Within MACE-MPA-0 (machine-learned potential), As substituting for Si (site 3 of 5) in Si5C (P2/m) (1 in 20) is found to have a substitution energy of -0.25 eV. Cd1 S3 Se3 Zn5 (Cm, #8) was studied in vdW-DF-cx, where its calculated maximum bandgap in the neighbourhood of the Fermi energy equals 1.535 eV and its calculated gap between the highest occupied and lowest unoccupied levels equals 1.535 eV. A Ge-on-O substitution (6-fold site) in hexagonal La2O3 (P-3m1, #164) (1 of 18 replaced) was studied in BLYP (remark: doubtful: it includes the strain energy of another functional's geometry), where its substitution energy equals 7.96 eV. Within GGA-PBEsol, neutral F in an interstitial position in scheelite-type BaWO4 (periodic cell with 24 atoms) is found to have a total spin moment per cell of 1 μ_B and a maximum atom-resolved spin moment of 0.457 μ_B. ordered AuBr0.5I0.5 (P42cm, #101) was studied in PET-OMat-S+D3(BJ) (machine-learned potential), where its volume equals 29.1 Å3/atom. Cr1 Pt3 (P63/mmc, #194) was studied in MACE-MPA-0 (machine-learned potential), where its bulk modulus B0 equals 231 GPa. The (100) surface of MgCoGe (P4/nmm) (9.6 Å film) was studied in r²SCAN, where its surface formation energy equals 1.52 J/m². A Sb-on-Hg substitution (site 2 of 2) in Hg1 Mg1 S3 Zn1 (P3m1, #156) (1 of 6 replaced) was studied in r²SCAN, where its unit cell dimension a equals 3.965 Å, its c-axis length equals 20.39 Å, its average nearest-neighbor distance at the 4-coordinate dopant site equals 2.659 Å and its relative variation of the volume per atom equals 2.126 %. Within HSE, the (010) surface of Ca3Ag2Ge4 (C2/m) (4.4 Å film) is found to have a workfunction of 3.49 eV. Within r²SCAN+rVV10, the (100) surface of CaNiSb2 (P4/nmm) (6.5 Å film) is found to have a workfunction of 3.83 eV. Within rVV10, ordered Sn1.25Ge0.75Te (Cm, #8) is found to have an enthalpy of formation of 0.02 eV per atom. Within r²SCAN, Al2 Se1 Sn1 (I-42d, #122) is found to have an enthalpy of formation of -0.30 eV per atom. Within GGA-PBEsol, a Ge-on-Ga substitution (site 5 of 6) in As5 Ga6 In1 P2 (Imm2, #44) (1 of 12 replaced) is found to have a substitution energy of 1.32 eV. A Mg-on-Pd substitution in B1 Pd2 (Pnnm, #58) (1 of 16 replaced) was studied in MS0 (remark: doubtful: it includes the strain energy of another functional's geometry), where its substitution energy equals 0.30 eV. Within GGA-PBEsol, As1 B5 P2 Sb2 (P1, #1) is found to have a hole eff. mass (directional harmonic avg.) of 0.332 mₑ, a VRH shear modulus G of 120.0 GPa, a Hill-averaged Young's modulus of 277.8 GPa, a Voigt-Reuss-Hill Poisson ratio ν_VRH of 0.157, an empirical Vickers hardness estimate of 18.12 GPa and a polycrystalline longitudinal sound velocity of 7.615 km/s. Within r²SCAN, Fe1 Ni2 Pd2 Zr1 (Imm2, #44) is found to have a volume of 14.5 Å3/atom. Mg2Pd5Au5 (C2/m) was studied in SCAN+rVV10, where its density of electronic states g(E) within roughly 0.4 eV on either side of the Fermi level equals 0.388 states/eV per atom. Hf4VC5 (I4/mmm) was studied in r²SCAN, where its density of electronic states g(E) within roughly 0.2 eV on either side of the Fermi level equals 0.273 states/eV per atom. Within HSE, the (110) surface of Al2 Ge1 S1 (I-42d, #122) (3.9-Å-thick slab) is found to have an ionization potential of 5.51 eV. The (100) surface of Al3 Ga2 Mg2 (C2/m, #12) (9.5-Å-thick slab) was studied in GGA-PBEsol, where its surface formation energy equals 0.81 J/m². Within HSE06+D3(BJ), a Sn-on-Bi substitution (site 3 of 3) in Bi3 Sb2 Sc1 Te9 (P3m1, #156) (1 of 9 replaced) (remark: doubtful: it includes the strain energy of another functional's geometry) is found to have a substitution energy of 0.01 eV. Within DFT-LDA, a 2D slab of I1 La1 Tl1 (P-3m1, #164) (2 monolayers) is found to have a cleaving energy of 0.12 J/m². Sn6SSe5 (C2/m) was studied in HSE (remark: doubtful: it includes the strain energy of another functional's geometry), where its enthalpy of formation equals -0.38 eV per atom. Within HSE, ordered Hf0.5Zr0.5C (P-3m1, #164) is found to have a density of electronic states g(E) within roughly 0.4 eV on either side of the Fermi level of 0.108 states/eV per atom. Within r²SCAN, neutral Ca on the Pd site in Ca1 In7 Pd2 (I4/mmm, #139) (pure-element reservoirs, 30-atom supercell) is found to have a defect formation energy of 2.29 eV. Within GGA-PBEsol, the (001) surface of As4 Ba3 Si2 (C2/c, #15) (12.9-Å-thick slab) is found to have a surface formation energy of 0.39 J/m². Within r²SCAN-L, Ag1 O2 Rb1 (Pmmm, #47) is found to have a calculated VBM–CBM gap of 0.76 eV. Within r²SCAN, W3GaAl3Ge2 (C2) is found to have a unit cell dimension a of 4.829 Å, a lattice constant b of 8.358 Å and a c-axis length of 6.673 Å. Within AM05, Au3 Bi4 La3 (I-43d, #220) is found to have a calculated maximum bandgap in the neighbourhood of the Fermi energy of 0.372 eV and a calculated gap between the highest occupied and lowest unoccupied levels of 0.372 eV. A (010) thin film of Au5 Cu1 (~8 Å thick ({11-20} of the parent hexagonal lattice), outermost Au replaced by Pd) was studied in GGA-PBEsol, where its workfunction equals 4.98 eV. The (110) surface of TaMo2 (P4/mmm) (6.7 Å film) was studied in r²SCAN, where its surface formation energy equals 3.13 J/m². A neutral Ni vacancy (6-fold site) in PtNi5Se8 (I-4m2) (28-atom cell, from the pure elements) was studied in GGA-PBEsol, where its defect formation energy equals 1.73 eV.